Computed values

We ran r2SCAN meta-GGA on a pair of Mn atoms, each substituting for Rh, in rhodium (Fm-3m, No. 225) (108-site supercell, pair separation 2.71 Å, ideal site separation 2.69 Å, 4 common host neighbors, antiparallel spins) (remark: not checked against measurements; this functional magnetizes the host in some of these cells, perhaps spuriously) and found that its energy of another magnetic state above this one (with parallel moments) is 0.100 eV.